DFT results

Task: estimate the r2SCAN result for YWN3 [No. 11].
Answer: elastic shear modulus 46.3 GPa, modulus of elasticity 121 GPa, Poisson's ratio 0.30, mass per unit volume 6.69 g/cc, inverse volume compressibility 97.0 GPa and elastic anisotropy index Aᵁ 3.9

Q: What does r2SCAN give for MnPF [P-1]?
A: The elastic shear modulus is 22.8 GPa, the modulus of elasticity is 60.6 GPa, the Poisson's ratio is 0.33, the mass per unit volume is 3.64 g/cc, the inverse volume compressibility is 57.0 GPa and the elastic anisotropy index Aᵁ is 1.7.

Task: estimate the r2SCAN result for Sr7ZrSi6O21 [No. 148].
Answer: elastic shear modulus 43.1 GPa, modulus of elasticity 111 GPa, Poisson's ratio 0.29, mass per unit volume 3.95 g/cc, inverse volume compressibility 88.4 GPa and elastic anisotropy index Aᵁ 0.30

Q: What does r2SCAN give for V5Mn4Ga [No. 123]?
A: The elastic shear modulus is 70.5 GPa, the modulus of elasticity is 170 GPa, the Poisson's ratio is 0.20, the mass per unit volume is 6.62 g/cc, the inverse volume compressibility is 95.4 GPa and the elastic anisotropy index Aᵁ is 0.57.

Task: estimate the r2SCAN result for Sc4AlC2Bi [No. 187].
Answer: elastic shear modulus 60.8 GPa, modulus of elasticity 150 GPa, Poisson's ratio 0.24, mass per unit volume 5.00 g/cc, inverse volume compressibility 94.8 GPa and elastic anisotropy index Aᵁ 0.14

Task: estimate the r²SCAN+rVV10 result for C16H10S2 [No. 2].
Answer: elastic shear modulus 4.3 GPa, modulus of elasticity 11.4 GPa, Poisson's ratio 0.33, mass per unit volume 1.43 g/cc, inverse volume compressibility 10.7 GPa and elastic anisotropy index Aᵁ 2.9

Q: What does r2SCAN give for VMoRhIr [No. 47]?
A: The elastic shear modulus is 141 GPa, the modulus of elasticity is 364 GPa, the Poisson's ratio is 0.29, the mass per unit volume is 13 g/cc, the inverse volume compressibility is 292 GPa and the elastic anisotropy index Aᵁ is 0.97.

Task: estimate the r²SCAN+rVV10 result for Cs2YbMgBi2 [No. 115].
Answer: elastic shear modulus 9.4 GPa, modulus of elasticity 24.3 GPa, Poisson's ratio 0.29, mass per unit volume 6.03 g/cc, inverse volume compressibility 19.2 GPa and elastic anisotropy index Aᵁ 1.7

Task: estimate the r²SCAN+U result for Sr3MnTi2O9 [No. 164].
Answer: elastic shear modulus 124 GPa, modulus of elasticity 305 GPa, Poisson's ratio 0.23, mass per unit volume 5.32 g/cc, inverse volume compressibility 188 GPa and elastic anisotropy index Aᵁ 0.00

Task: estimate the r²SCAN+rVV10 result for BaIn2Se2S2 [No. 66].
Answer: elastic shear modulus 18.3 GPa, modulus of elasticity 46.4 GPa, Poisson's ratio 0.27, mass per unit volume 4.73 g/cc, inverse volume compressibility 31.8 GPa and elastic anisotropy index Aᵁ 0.42

Q: What does r2SCAN give for Heusler HoCu2In?
A: The elastic shear modulus is 45.9 GPa, the modulus of elasticity is 119 GPa, the Poisson's ratio is 0.30, the mass per unit volume is 9.61 g/cc, the inverse volume compressibility is 98.1 GPa and the elastic anisotropy index Aᵁ is 0.27.

Task: estimate the r2SCAN result for Ta2Nb3W2 [No. 12].
Answer: elastic shear modulus 55.9 GPa, modulus of elasticity 154 GPa, Poisson's ratio 0.38, mass per unit volume 13.8 g/cc, inverse volume compressibility 216 GPa and elastic anisotropy index Aᵁ 0.29

Task: estimate the r2SCAN result for MnSc2S4 [No. 12].
Answer: elastic shear modulus 36.3 GPa, modulus of elasticity 92.1 GPa, Poisson's ratio 0.27, mass per unit volume 3.20 g/cc, inverse volume compressibility 65.3 GPa and elastic anisotropy index Aᵁ 0.46
In the lab, MnSc2S4 (spinel, Fd-3m) shows a density of 3.03 g/cm³ (X-ray density, X-ray diffraction).

Q: What does r2SCAN give for La2SiO5 [No. 15]?
A: The elastic shear modulus is 33.1 GPa, the modulus of elasticity is 84.3 GPa, the Poisson's ratio is 0.27, the mass per unit volume is 4.93 g/cc, the inverse volume compressibility is 56.4 GPa and the elastic anisotropy index Aᵁ is 2.1.

Q: What does r2SCAN give for Ti6AlSi [No. 187]?
A: The elastic shear modulus is 43.5 GPa, the modulus of elasticity is 117 GPa, the Poisson's ratio is 0.35, the mass per unit volume is 4.44 g/cc, the inverse volume compressibility is 130 GPa and the elastic anisotropy index Aᵁ is 3.1.

Task: estimate the r2SCAN result for TmCuSn [No. 194].
Answer: elastic shear modulus 49.8 GPa, modulus of elasticity 125 GPa, Poisson's ratio 0.25, mass per unit volume 9.31 g/cc, inverse volume compressibility 78.8 GPa and elastic anisotropy index Aᵁ 0.47